First-principles data

When Ba$_{2}$Zn (I4/mmm) is calculated with anisotropic Eliashberg theory in r2SCAN, the superconducting temperature by anisotropic Eliashberg theory in r2SCAN, with any correction for spin-orbit coupling is 0.7 K.